First-principles data

the Σ19 (116)[1-10] symmetric tilt grain boundary in bcc Ta was studied in r²SCAN, where its nearest-neighbour Ta–Ta spacing (minimum) equals 2.54 angstrom.